When yttrium zirconium selenide (YZrSe₃) [#11] is calculated with HSE06 hybrid DFT (remark: doubtful: it includes the strain energy of another functional's geometry), the formation enthalpy is -1.8 eV atom⁻¹.
When Cu substituting for Co in CoWP2 [P63/mmc] (1 in 8) is calculated with DFT (PBEsol), the near-Fermi-level density of states (DOS, window half-width ≈ 0.4 eV) is 0.373 states/eV per atom.
We ran r2SCAN meta-GGA on a neutral Ba vacancy (11-fold site) in Ba2SiS4 [P21/m] (28-atom cell) and found that its net magnetic moment of the simulation cell (spin only) is 2 μ_B and its largest atomic spin magnetic moment is 0.233 μ_B.
When the neutral In vacancy in L21 CeCu₂In (supercell size: 32 atoms, reference: pure elements) is calculated with r2SCAN meta-GGA (remark: doubtful: it includes the strain energy of another functional's geometry), the defect formation energy is 2.1 eV.
We ran r2SCAN meta-GGA on Mn replacing Ti in titanium gallium nitride (Ti₂GaN) [#194] (substitution level 1/16) and found that its length of lattice vector a is 2.998 angstrom, its cell length c is 13.24 angstrom, its average nearest-neighbor distance at the 3-coordinate dopant site is 2.146 angstrom and its ΔV_atom/V_atom is -0.133 %.
When the (10-10) surface of Na2ThF6 [P321] (10.4 Å film) is calculated with r2SCAN+SOC, the electron affinity is 1.1 eV.
When ordered Cd₀.₈Zn₀.₂Te(010) surface [#8] (6.8 Å slab) is calculated with N12, the electron affinity is 3.4 eV.
When a (100)-oriented film of TiGeO₄ (thickness ≈ 9 Å, indices referred to the ordered cell, Nb substituted for the outermost Ti) is calculated with DFT (PBEsol), the average nearest-neighbor distance ⟨dNN⟩ is 1.870 angstrom, the z_max − z_min of the atomic positions is 8.949 angstrom and the nearest-neighbour distance from a substitution site to the rest of the slab is 1.848 angstrom.
When intermetallic TaPd₂(100) surface [#71] (4.3 Å slab) is calculated with r2SCAN meta-GGA, the γ_surf is 2.4 J m⁻².
When a neutral Ga-on-Pd antisite in intermetallic YRh₂PdGa₄ [#166] (32-atom supercell) is calculated with r2SCAN meta-GGA, the near-Fermi-level density of states (DOS, window half-width ≈ 0.4 eV) is 0.425 states/eV per atom.
We ran HSE06 hybrid DFT on alpha-tungsten diphosphide(110) surface (8.7 Å slab) and found that its near-Fermi-level density of states (DOS, window half-width ≈ 0.2 eV) is 0.321 states/eV per atom.
We ran DFT-LDA on O replacing Se (site 3 of 4) in 4H(a)-tantalum(IV) selenide (O doping level: 3.12%) (remark: doubtful: the cells may differ in a second way, such as a distortion that only some of them made, so their differences needn't come from the stated change) and found that its near-Fermi-level density of states (DOS, window half-width ≈ 0.4 eV) is 0.650 states/eV per atom.
When a neutral Ge-on-Si antisite (site 2 of 2) in SnSi3C2Ge2 [Fmm2] (32-atom cell) is calculated with r2SCAN meta-GGA (remark: doubtful: the cells may differ in a second way, such as a distortion that only some of them made, so their differences needn't come from the stated change), the near-Fermi-level density of states (DOS, window half-width ≈ 0.4 eV) is 0.175 states/eV per atom.
When Ag replacing Mg (next to 2 Cu, 2 La and 8 Mg) in intermetallic Mg₄LaCu [#189] (substitution level 1/24) is calculated with r2SCAN meta-GGA, the length of lattice vector a is 10.32 angstrom, the cell length c is 4.502 angstrom, the average nearest-neighbor distance at the 12-coordinate dopant site is 3.079 angstrom and the ΔV_atom/V_atom is -0.866 %.
When Sc₂Cr₂CSi₂ [#12] is calculated with PBEsol+DMFT, the maximum dynamically screened moment of a d shell in the paramagnetic state is 0.149 μ_B, the largest instantaneous d-shell magnetic moment is 1.897 μ_B and the mass enhancement factor is 1.172.
When YTe2 [P4/nmm] is calculated with r2SCAN meta-GGA, the length of lattice vector a is 4.450 angstrom, the cell length c is 8.890 angstrom, the density is 6.491 g/cm^3, the average nearest-neighbor distance ⟨dNN⟩ is 3.166 angstrom and the shortest interatomic distance is 3.147 angstrom. In the lab, it shows a = 4.291, c = 8.912 Å (Cu2Sb type).
We ran EAM (force field) on CoAl3 [P-3m1] and found that its lowest optical-branch frequency at the BZ center (negative for an imaginary mode) is 145.2 cm^-1.
When a neutral Te vacancy (site 1 of 3) in Ga8Te3Se4S [Pm] (32-atom cell) is calculated with r2SCAN+D3(BJ), the average nearest-neighbor outward relaxation at the defect site is -0.158 angstrom and the displacement d_max of the most displaced host atom is 0.491 angstrom.
When a (112̄0)-oriented surface of strontium platinum arsenide (SrPtAs) [#187] (6.4 Å slab) is calculated with r2SCAN meta-GGA, the average nearest-neighbor distance ⟨dNN⟩ is 2.675 angstrom, the slab thickness d between the centres of the outermost atoms is 4.442 angstrom and the shortest interatomic distance is 2.396 angstrom.
When cadmium palladium telluride (CdPd₈Te₆) [#8] (dopants close together) is calculated with r2SCAN meta-GGA, the closest separation of the Cd atom pair is 3.087 angstrom.
When barium titanium tin oxide (Ba₃Ti₂SnO₉) [#164] is calculated with r2SCAN meta-GGA, the length of lattice vector a is 5.718 angstrom and the cell length c is 7.005 angstrom.
When iron cobalt boride (Fe₅Co₃B₄) [#38] is calculated with N12, the near-Fermi-level density of states (DOS, window half-width ≈ 0.4 eV) is 0.915 states/eV per atom, the spin polarization P close to the Fermi level is -25.18 % and the largest atomic spin magnetic moment is 1.769 μ_B.
When intermetallic Co₃Ga₄(0001) surface [#166] (6.4 Å slab) is calculated with DFT-LDA, the WF is 4.8 eV.
When a two-dimensional structure of SnFBr [#11] (1L) is calculated with HSE06 hybrid DFT, the electron affinity is 2.5 eV.
When a (010)-oriented surface of scandium cobalt silicide (Sc₂Co₂Si) [#15] (10.0 Å slab) is calculated with DFT (PBEsol), the γ_surf is 1.9 J m⁻².
We ran r2SCAN meta-GGA on Ag4Zn4In3Ga [P3m1] and found that its bulk elastic modulus is 71 GPa.
We ran r2SCAN meta-GGA on the neutral P vacancy (site 1 of 4) in ordered Ga₀.₂Al₀.₈P₀.₈Sb₀.₂ [#8] (supercell size: 30 atoms, reference: pure elements) and found that its defect formation energy is 4.5 eV.
When RbAgH₂Br₄ [#23] is calculated with DFT (PBEsol), the bulk elastic modulus is 12 GPa.
We ran PET-MAD-S 1.6 (machine-learned potential) on a neutral Ga-on-In antisite (site 2 of 2) in ordered In₀.₃₇₅Ga₀.₁₂₅Al₀.₅N [#81] (supercell size: 32 atoms, reference: pure elements) and found that its defect formation energy is -1.0 eV.
We ran HSE06 hybrid DFT on the neutral Ca vacancy in ordered Sr₀.₅Ca₀.₅ZnSi [#164] (supercell size: 24 atoms, reference: pure elements) (remark: doubtful: it includes the strain energy of another functional's geometry) and found that its defect formation energy is 3.5 eV.
We ran r2SCAN meta-GGA on intermetallic SrScPd₂Al(100) surface [#119] (8.5 Å slab) and found that its WF is 3.3 eV.
When copper bismuth oxide (CuBi₃O₆) [#10] is calculated with r2SCAN meta-GGA, the average volume per atom is 15 Å3/atom.